Q: What does r²SCAN give for Cl at an Al site of the [1-10] Σ3 (112) symmetric tilt grain boundary in ordered L1_2 Al3Sc (on an Al site at a distance of 0.4 Å from the grain boundary plane, 1 solute atom per 1.64 nm² of boundary) (remark: not checked against measurements)?
A: The segregation energy from a substitutional site in bulk Al3Sc (negative if bound) is -1.47 eV.